Computed values

SevenNet-0 (machine-learned potential) predicts that orthorhombic palladium monogermanide has a formation energy of -0.46 eV per atom.
r2SCAN+D3(BJ) predicts that SnO (tin(II) oxide) (#31) (remark: doubtful: it includes the strain energy of another functional's geometry) has a formation energy of -1.29 eV per atom. Experiment gives SnO (P4/nmm) a formation enthalpy of -285.8 kJ/mol (298 K).
DFT (LDA) gives a 2D sheet of Ge2 Sc2 Se5 (#164) (1 layer) (remark: doubtful: it includes the strain energy of another functional's geometry) a formation energy of -1.06 eV per atom.
DFT-r2SCAN predicts that Cl6 Cs1 Rb1 Sn1 (#216) (remark: doubtful: it includes the strain energy of another functional's geometry) has a formation energy of -1.78 eV per atom.
DFT-PBE predicts that Si3GeO8 (P-4m2) has a formation energy of -2.47 eV per atom.
DFT-PBE predicts that ordered AlP₀.₅As₀.₅ (#160) has a formation energy of -0.55 eV per atom.
DFT-r2SCAN gives Ti2NbVGe8 (C222) a formation energy of -0.30 eV per atom.
PET-OMAD-S (machine-learned potential) gives Al1 Ga1 In3 Sb5 (#6) a formation energy of -0.08 eV per atom.
DFT-PBEsol predicts that O5 Sc1 Si1 Y1 (#5) has a formation energy of -3.40 eV per atom.
DFT-r2SCAN predicts that Al6 La1 Y1 (#187) has a formation energy of -0.47 eV per atom.
rVV10 predicts that WTi3Se5TeS2 (P3m1) has a formation energy of -0.85 eV per atom.
SevenNet-l3i5 (machine-learned potential) gives Mg2 O10 Sn3 Ti1 (#8) a formation energy of -2.14 eV per atom.
DFT-PBEsol gives Bi3 Sb1 Se3 Te3 (#8) a formation energy of -0.26 eV per atom.
PBE+D3 gives Ag3 Cl5 Na2 (#12) (remark: doubtful: it includes the strain energy of another functional's geometry) a formation energy of -1.18 eV per atom.
PBE+D3 predicts that Au4 Ba1 O8 Sr1 (#82) has a formation energy of -1.16 eV per atom.
DFT-PBE gives ordered Sr₀.₂₅Ca₀.₇₅ (#221) a formation energy of 0.01 eV per atom.
DFT-r2SCAN gives ordered Si₁.₂₅Ge₁.₇₅N₄ (#1) (remark: doubtful: it includes the strain energy of another functional's geometry) a formation energy of -0.65 eV per atom.
DFT-PBEsol predicts that As2 In4 N1 P1 (#160) has a formation energy of 0.01 eV per atom.
PET-OMAD-S (machine-learned potential) predicts that Mg2 S3 Te3 Zn4 (#8) has a formation energy of -0.71 eV per atom.
DFT-PBE predicts that BAs (boron monoarsenide) (#42) (remark: doubtful: it includes the strain energy of another functional's geometry) has a formation energy of 0.37 eV per atom.
MACE-MPA-0 (machine-learned potential) gives a 2D sheet of Se4 Sn1 Ta1 (#10) (1 layer) (remark: doubtful: it includes the strain energy of another functional's geometry) a formation energy of -0.56 eV per atom.
DFT-PBEsol predicts that Ag5 Co1 Pd3 Sn3 (#156) has a formation energy of -0.12 eV per atom.
DFT-PBEsol gives YSc7N8 (R-3m) (remark: doubtful: it includes the strain energy of another functional's geometry) a formation energy of -2.05 eV per atom.
vdW-DF2 predicts that Co1 Ni1 Pd1 (#156) (remark: doubtful: it includes the strain energy of another functional's geometry) has a formation energy of 0.21 eV per atom.
DFT-PBEsol gives Zr2GeSiO8 (I-4) a formation energy of -2.95 eV per atom.
DFT-r2SCAN predicts that MgHfO₃ (magnesium hafnate) (#140) (remark: doubtful: it includes the strain energy of another functional's geometry) has a formation energy of -3.18 eV per atom.
DFT (LDA) gives Bi4 Ga1 In1 Sb2 Te12 (#6) a formation energy of -0.18 eV per atom.
PBE+D3(BJ) gives ZrCl₄ (zirconium chloride) (#13) a formation energy of -1.92 eV per atom. In the lab, it shows a formation enthalpy of -980.5 kJ/mol (single crystal, 298 K).
MS2 gives a 2D sheet of S1 Se1 Ti1 (#156) (1 layer) (remark: doubtful: it includes the strain energy of another functional's geometry) a formation energy of -1.31 eV per atom.
SevenNet-0 (machine-learned potential) gives C1 N1 Nb1 Ti1 (#160) a formation energy of -1.10 eV per atom.
DFT (LDA) gives MgHgTe2 (R3m) (remark: doubtful: it includes the strain energy of another functional's geometry) a formation energy of -0.47 eV per atom.
DFT-r2SCAN gives GaB5As6 (Cm) a formation energy of -0.04 eV per atom.